1. gas-phase abstraction Ru(cod)(CO)3 + Cl → Ru(cyclo[CH2CH2CHCHCH2CHCHCH])(CO)3 + HCl, cod: 1,5-cyclooctadiene: PW6B95-D3(BJ)//ωB97X-D3(BJ) (remark: the same calculation in ωB97M-V missed its lab check on activation energies) enthalpic barrier at 298 K from infinitely separated reactants along the doublet reaction path -69.3 kJ/mol
2. the gas-phase protolysis GeHF3 + HF → GeF4 + H2: PW6B95-D3(BJ)//ωB97X-D3(BJ) (remark: the same calculation in ωB97M-V missed its lab check on activation energies) activation enthalpy at 298 K relative to the separated reactants on the singlet surface 152.8 kJ/mol
3. gas-phase protolysis SiCl(CH3)3 + CH3C(O)OH → SiCl(CH3)2(OC(CH3)(O)) + CH4: PBE0-D3(BJ)//ωB97X-D3(BJ) (remark: the same calculation in ωB97M-V missed its lab check on activation energies) activation enthalpy at 298 K relative to the separated reactants on the singlet surface 135.3 kJ/mol
4. gas-phase reaction Rh(C2H4)2Cp + CH₃SH = Rh(C₂H₄)₂(CH₃S) + CpH: r²SCAN-D4//ωB97X-D3(BJ) (remark: the same calculation in ωB97M-V missed its lab check on activation energies; the saddle lies below the separated products; part of the path wasn't followed, so the barrier may be higher) activation enthalpy at 298 K relative to the separated reactants on the singlet surface 74.6 kJ/mol
5. (EtCp)Rh(CO)2 + HBr gas-phase protolysis to RhBr(CO)₂ + EtCpH, EtCpH: 1-ethylcyclopentadiene: ωB97M-V//ωB97X-D3(BJ) (remark: this method missed its lab check on activation energies; the saddle lies below the separated products) activation enthalpy at 298 K relative to the separated reactants on the singlet surface 80.7 kJ/mol
6. gas-phase abstraction reaction between Ir(Me-amd)(CO)₂ and NH₂ producing Ir(CH₃NC(CH₃)NCH₂)(CO)₂ plus NH₃, Me-amd: N,N'-dimethylacetamidinate: ωB97M-V//ωB97X-D3(BJ) (remark: this method missed its lab check on activation energies) enthalpic barrier at 298 K from infinitely separated reactants along the doublet reaction path -15.4 kJ/mol
7. gas-phase silylation reaction NbCl₅ + Si₂Cl₆ → Nb(SiCl₃)Cl₄ + SiCl₄: PW6B95-D3(BJ)//ωB97X-D3(BJ) (remark: not checked against measurements) activation enthalpy at 298 K relative to the separated reactants on the singlet surface 145.1 kJ/mol
8. the gas-phase ligand exchange Ni(CH2CHCH2)Cp + GeH4 → NiHCp + GeH3CH2CHCH2: PW6B95-D3(BJ)//ωB97X-D3(BJ) (remark: not checked against measurements) enthalpy of activation at 298 K (triplet pathway, from separated reactants) 119.2 kJ/mol
9. protonolysis reaction BBr₂OH(g) + H₂O(g) → BBr(OH)₂(g) + HBr(g): CCSD(T)//ωB97X-D3(BJ) (remark: the same calculation in ωB97M-V missed its lab check on activation energies; its basis overbinds saddles with such heavy atoms, so the barrier is probably too low) activation enthalpy at 298 K relative to the separated reactants on the singlet surface 35.8 kJ/mol
10. the gas-phase protolysis WCl5 + CH3CH2OH → W(CH3CH2O)Cl4 + HCl: ωB97M-V//ωB97X-D3(BJ) (remark: this method missed its lab check on activation energies; strong spin-orbit coupling is left out) enthalpic barrier at 298 K from infinitely separated reactants along the doublet reaction path -17.7 kJ/mol
11. the gas-phase ligand exchange Ti(CH3)Cl3 + SiH2Cl2 → TiH(CH3)Cl2 + SiHCl3: CCSD(T)//ωB97X-D3(BJ) (remark: not checked against measurements; its basis overbinds saddles with such heavy atoms, so the barrier is probably too low) activation enthalpy at 298 K relative to the separated reactants on the singlet surface 118.7 kJ/mol
12. gas-phase ligand-exchange reaction RuCl₄ + SiH(CH₃)₃ → RuHCl₃ + SiCl(CH₃)₃: PBE0-D3(BJ)//ωB97X-D3(BJ) (remark: not checked against measurements; a ground state's spin is unsure) activation enthalpy at 298 K relative to the separated reactants on the singlet surface 18.7 kJ/mol